Simulation summary

SrTiB2O6(0001) slab in R-3, #148, top layer a half layer of Sr, then BO3, from the bulk band edges | HSE06 | ionisation energy: 5.7 eV
InHg(01-12) slab in R-3m, #166, top layer InHg, then InHg | r²SCAN | surface relaxation Δz of the outer Hg atoms (relative to the slab center, outward positive): 0.09 Å | surface relaxation Δz of the outer In atoms (relative to the slab center, outward positive): -0.10 Å
VGaO4 in Cmcm, #63, Ga_i defect | r²SCAN with HSE06 band edges | (3+/2+) level relative to the valence band maximum: 1.53 eV | (3+/2+) level's depth below the conduction band minimum: 3.24 eV | (2+/+) level relative to the valence band maximum: 3.04 eV | (2+/+) level's depth below the conduction band minimum: 1.72 eV | (+/0) level relative to the valence band maximum: 3.77 eV | (+/0) level's depth below the conduction band minimum: 1.00 eV
antiperovskite Cu3PdN(110) slab, top layer a half layer of Cu, then PdCuN | r²SCAN | surface relaxation Δz of the outer Cu atoms (relative to the slab center, outward positive): -0.20 Å
AuGeF6 in P-1 | HSE06 | calculated single-layer band gap: 3.15 eV
ordered CdGeAs1.5P0.5 in C2, #5, Nd_Cd defect, in the growth that favours it most | r²SCAN+rVV10 with HSE06 band edges | midgap formation energy: 2.04 eV
ilmenite-type SnZnO3, Va_O defect | r²SCAN with HSE06 band edges (remark: further charges may be stable) | unpaired electron number in the q = +2 state: 0.00 | unpaired electron number in the q = +1 state: 1 | unpaired electron number in the q = 0 state: 0.00
LiHgSI in Pmma | r²SCAN+rVV10 | mean atomic volume: 28 Å³/atom
beta-Si3N4, (Ge_Si + Mg_Si) complex | HSE06 (remark: Ge_Si–Mg_Si(-4) has rearranged away from the named sites; some electrons of Ge_Si–Mg_Si(-4) may be the host's own; Ge_Si–Mg_Si(-4) may not be converged) | association energy (E_F at the CBM, > 0 is attractive): -1.33 eV
cubic TiLaO3(310) slab in Pm-3m, #221, top layer 2 O, then LaTiO and, on the other side, top layer LaTiO, then 2 O | r²SCAN | average surface formation energy: 1.36 J m⁻² | isotropic part of the mean tensile surface stress: 2.0 N/m
Bi2Ca3O(010) slab in Cmcm, #63, top layer Ca, then Bi | r²SCAN+rVV10 | direction-averaged surface stress (tensile positive): 0.2 N/m
Zn7P10 in Fdd2, #43, Va_P defect, site 16b at 0.04 0.44 0.86 | HSE06 (remark: further charges may be stable) | (+/-) level relative to the valence band maximum: 0.99 eV | (+/-) level's depth below the conduction band minimum: 1.12 eV
Ir3Mo(10-10) slab in P63/mmc, #194, top layer 2 Ir, then MoIr | r²SCAN | E_surf: 3.1 J m⁻²
Ba2GeS4 in Pnma, S vacancy | HSE06 (remark: further charges may be stable; The perfect crystal gains by a distortion that a defect or a carrier set off in another calculation, so it is probably unstable at 0 K, and these numbers are for the undistorted form; From another starting structure this defect rearranged the whole cell, so a lower form exists, its energies are upper limits, and its levels may be wrong) | (2+/+) level relative to the valence band maximum: 1.30 eV | (2+/+) level's depth below the conduction band minimum: 2.06 eV | (+/0) level relative to the valence band maximum: 1.34 eV | (+/0) level's depth below the conduction band minimum: 2.03 eV
GaNb4C2P in P-6m2, #187 | r²SCAN | Nb–C nearest-neighbor distance: 2.18 Å | Nb–P nearest-neighbor distance: 2.55 Å | Nb–Ga nearest-neighbor distance: 2.82 Å
brownmillerite-type Al2Ca2O5, N_O defect, site 8c at 0.14 0.06 0.48 | HSE06 | zero-phonon line for electron capture in charge state 0: 3.38 eV | relaxation energy for electron capture in charge state 0: 1.26 eV | average vibrational quantum for electron capture by a centre of charge 0: 69 meV | Huang–Rhys factor S (lower bound, electron capture, q = 0): 18.2 | classical electron capture barrier ΔE_b (initial charge 0): 0.90 eV | PL peak position for radiative electron capture by the 0 charge state: 2.12 eV
IrSr2Ge in R3m, #160 | r²SCAN+rVV10 | monolayer thickness excluding van der Waals radii: 3.87 Å | lattice strain on going from bulk to free-standing monolayer: 1.8 % | layer-to-layer distance in the crystal: 8.22 Å | shortest interlayer contact: 4.77 Å
Hf3TiO8 in P-1, (010) surface, ending in 2 O over 2 O and 2 Hf, from the bulk band edges | HSE06 | ionisation energy: 8.3 eV
cubic SnMg2, small electron polaron | r²SCAN (remark: no self-trapped carrier was found) | polaron stabilization energy: 0.00 eV
Y2CaO4(001) slab in Pnma, #62, top layer O, then O and Ca, from the bulk band edges | HSE06 | electron affinity χ: 1.5 eV
Al4CdP4Se(11-20) slab in R3m, #160, top layer Al4CdP4Se, then Al4CdP4Se, from the bulk band edges | r²SCAN | electron affinity χ: 3.9 eV
Mo(Se1−xTex)2 (x = 0.1165) in P63/mmc, #194, random mixed crystal | r²SCAN+rVV10 | mean Mo–Se NN distance: 2.53 Å | mean Mo–Te NN distance: 2.70 Å
InBa3P3(001) slab in Pnma, #62, top layer a half layer of Ba, then Ba, P, P, P, Ba, In, In, Ba, P, P, P, Ba, 2 Ba and Ba, from the bulk band edges | HSE06 | ionisation energy: 2.5 eV
FeTa2B2(110) slab in P4/mbm, #127, top layer Ta, then 2 Fe | r²SCAN | E_vac − E_F: 4.4 eV